Simulation summary

## Fe3SO6 (No. 146), at p = 5 GPa
HSEsol results
magnetic moment: 0.4 μB per atom

## HfZrN2 (No. 187)
SCAN results
formation enthalpy: -2.0 eV/atom

## Zn2SSe (P-4m2), +3% biaxial strain in the (001) plane
DFT (PBEsol) results
mean atomic volume: 21 Å³/atom

## YGe2SbTe5 (P3m1)
rev-vdW-DF2 results
harmonic mean of the directional hole effective masses: 0.169 m_0

## HfSSe (C2/m)
rev-vdW-DF2 results
harmonic mean of the directional hole effective masses: 0.259 m_0

## ZrVSi2 (Pmn21)
DFT-LDA results
remark: doubtful: differences from other cells or methods may come from unequal k-meshes, smearings or other settings
lowest zone-centre optic mode frequency (negative when imaginary): 165.5 cm^-1

## BaTiO2S (No. 123)
DFT (PBEsol) results
formation enthalpy: -2.5 eV/atom

## InGaP2 (P3m1), P3m1 order with 38% unlike pairs
r2SCAN meta-GGA results
calculated band gap Eg: 1.1 eV
experimental value: InGaP2 (phase not stated): band gap 1.8 eV

## Na4PdCrO5 (Cmcm)
PBE+U results
maximum local spin moment: 2.130 Bohr magnetons

## Ga3PBi2 (No. 44)
DFT (PBEsol) results
crystal density: 6.679 g/cc
⟨dNN⟩: 2.489 Å
unit cell dimension a: 4.241 Å
lattice constant b: 12.77 Å
lattice parameter c: 6.041 Å
average nearest-neighbor distance at the 4-coordinate Bi site: 2.719 Å

## InBSb2 (No. 156)
PET-MAD-S 1.6 (machine-learned potential) results
formation enthalpy: 0.3 eV/atom

## TaNb5As2P4 (No. 44), (001)-plane biaxial strain: +0.5%
DFT (PBEsol) results
mean atomic volume: 16 Å³/atom

## CdZnSe2 (No. 115)
PBEsol+U results
mean atomic volume: 25 Å³/atom

## VPt2Se4Te2 (No. 12)
PBE+D3(BJ) results
magnetic moment: 0.2 μB per atom

## Sc2In2AlN5 (No. 160), -0.75% [0001] uniaxial strain
PET-OMAD-S (machine-learned potential) results
strain energy Es: 0.737 meV atom⁻¹
tension-positive uniaxial stress: -2.771 GPa

## RuNbO4 (No. 65)
HSE06 hybrid DFT results
magnetic moment: 0.0 μB per atom